GaAlGe₂Te₂ in P2₁/m, monoclinic by a fit to the RPA's screening (on r2SCAN's bands) -> reciprocal screening length 1.14 Å⁻¹
Ag₄(AsO₄)Cl in I-4, tetragonal by a fit to the RPA's screening (on r2SCAN's bands) -> reciprocal screening length 1.35 Å⁻¹
LiZn2AlS4 in I-4 by a fit to the RPA's screening (on r2SCAN's bands) -> reciprocal screening length 1.25 Å⁻¹
Cs3BO3 in P63/m by a fit to the RPA's screening (on r2SCAN's bands) -> reciprocal screening length 1.28 Å⁻¹
cubic CsSnCl₃ by a fit to the RPA's screening (on r2SCAN's bands) -> reciprocal screening length 1.09 Å⁻¹
chalcopyrite CuAlS₂ by a fit to the RPA's screening (on r2SCAN's bands) -> reciprocal screening length 1.29 Å⁻¹
chalcopyrite InGaP₂ in I-42d, tetragonal by a fit to the RPA's screening (on r2SCAN's bands) -> reciprocal screening length 1.21 Å⁻¹
La₂TaSbO₈ in P2, monoclinic by a fit to the RPA's screening (on r2SCAN's bands) -> reciprocal screening length 1.41 Å⁻¹
Rb₂PbCl₆ in Fm-3m, cubic by a fit to the RPA's screening (on r2SCAN's bands) -> reciprocal screening length 1.25 Å⁻¹
K₂SiF₆ in P-3m1, trigonal by a fit to the RPA's screening (on r2SCAN's bands) -> reciprocal screening length 1.52 Å⁻¹
BiSeI in P3m1 by a fit to the RPA's screening (on r2SCAN's bands) -> reciprocal screening length 1.17 Å⁻¹
Rb₂KBiBr₆ in I4/m, tetragonal by a fit to the RPA's screening (on r2SCAN's bands) -> reciprocal screening length 1.13 Å⁻¹
SrBeGe₂S₆ in P1, triclinic by a fit to the RPA's screening (on r2SCAN's bands) -> reciprocal screening length 1.26 Å⁻¹
PbCO₃ in P2₁3, cubic by a fit to the RPA's screening (on r2SCAN's bands) -> reciprocal screening length 1.22 Å⁻¹
Tl3BSe3 in P21/m by a fit to the RPA's screening (on r2SCAN's bands) -> reciprocal screening length 1.15 Å⁻¹
BiSiSe₃ in R-3, rhombohedral by a fit to the RPA's screening (on r2SCAN's bands) -> reciprocal screening length 1.18 Å⁻¹